Q: What does r2SCAN+rVV10 give for triclinic C₃₂H₄₀N₂O₄ in P1?
A: The C 2p electron count per atom (filled states) is 2.9, the normalized first moment of the occupied C 2p projected density of states about the VBM is -4.47 eV, the H 1s electron count per atom (filled states) is 0.7, the normalized first moment of the occupied H 1s projected density of states about the VBM is -5.07 eV, the O 2p electron count per atom (filled states) is 4.7 and the normalized first moment of the occupied O 2p projected density of states about the VBM is -4.30 eV.

Task: estimate the r2SCAN+U result for monoclinic Sr₂Cu(SeO₃)₂Cl₂ in P2₁/c.
Answer: calculated lowest direct bandgap 2.15 eV

Q: What does r2SCAN+rVV10 give for trigonal Mg₅O(OH)₈ in P3̄m1?
A: The m_e* (∥ ab) is 0.45 m_e and the electron m* (∥ c) is 0.51 m_e.

Task: estimate the DFT-r2SCAN result for LiSrHg2F8 in P-1.
Answer: ρλ along the worst axis 227 ×10⁻¹⁶ Ω m² and current spin polarization -100 %

Task: estimate the DFT-r2SCAN result for trigonal YMgPt₂Al₂ in P3̄m1.
Answer: C11 215 GPa, C12 104 GPa, C13 76.2 GPa, C33 116 GPa, C44 35.3 GPa and C14 3.7 GPa

Q: What does DFT-r2SCAN give for tetragonal NbRh₂Pt₆ in P4₂/mnm?
A: The interband part of Im ε(ω) at a photon energy of 3 eV is 22 and the interband part of Im ε(ω) at a photon energy of 5 eV is 6.5.

Q: What does DFT-r2SCAN give for K3DyOs2O9 in P-3m1?
A: The plasma frequency ω_p is 2.75 eV, the root mean square (RMS) electron velocity on the Fermi surface is 3.71 ×10⁵ m/s, the ρλ is 24.7 ×10⁻¹⁶ Ω m², the ω_p,min is 1.06 eV, the largest principal plasma frequency is 3.29 eV and the ρ × λ (best axis) is 17.4 ×10⁻¹⁶ Ω m².

Q: What does DFT-HSE06 give for monoclinic SrGaIrO₅ in C2/c?
A: The largest sphere-integrated Ir moment magnitude is 0.85 μB and the largest sphere-integrated O moment magnitude is 0.13 μB.

Q: What does r2SCAN+rVV10 give for monoclinic Ba₂Al₂Bi₃ in C2/m?
A: The first-neighbor distance r(Al–Bi) is 2.72 Å and the first-neighbor distance r(Ba–Bi) is 3.47 Å.

Task: estimate the r2SCAN+rVV10 result for monoclinic C₈H₈CuN₂O₆ in P2₁/c.
Answer: m*_DOS (electrons) 13 m_e, N_c at 300 K 1.2e+21 per cm³, separation between the lowest conduction band and the next one of the same spin 0.00 eV, exchange splitting between the conduction band minima of the two spin channels 2.63 eV, m*_DOS,h 16 m_e and effective DOS N_v (T = 300 K) 1.5e+21 per cm³

Task: estimate the r2SCAN+rVV10 shifted to the HSE06 gap result for monoclinic Rb₂AcUTe₄ in P2/m.
Answer: index of refraction for b-polarized light (589 nm) 2.21, refractive index at 589 nm approximately along c* 2.31 and RI at 589 nm (vibration direction 3° from a) 2.36

Task: estimate the DFT-r2SCAN result for monoclinic AgCrHfS₄ in P2.
Answer: calculated lowest direct bandgap 1.49 eV and calculated band gap with SOC 1.28 eV

Q: What does DFT-r2SCAN give for tetragonal La₂Pd₃AgSn₄ in P4̄m2?
A: The C11 is 142 GPa, the C12 is 55.2 GPa, the C13 is 84.2 GPa, the C33 is 128 GPa, the C44 is 28.5 GPa and the C66 is 28.3 GPa.

Task: estimate the r2SCAN+rVV10 result for monoclinic RhTeI in C2/m.
Answer: Rh 4d electron count per atom (filled states) 8.3, normalized first moment of the occupied Rh 4d projected density of states about the VBM -2.40 eV, Te 5s electron count per atom (filled states) 1.8, normalized first moment of the occupied Te 5s projected density of states about the VBM -11.43 eV, Te 5p electron count per atom (filled states) 4.0 and normalized first moment of the occupied Te 5p projected density of states about the VBM -3.17 eV

Q: What does DFT-r2SCAN give for tetragonal CaMgIn₂ in P4/mmm?
A: The volume per atom is 25 Å³ per atom.

Q: What does r2SCAN+rVV10 give for trigonal RbAgTeCl₆ in P312?
A: The energy spacing of the two uppermost valence bands is 0.00 eV.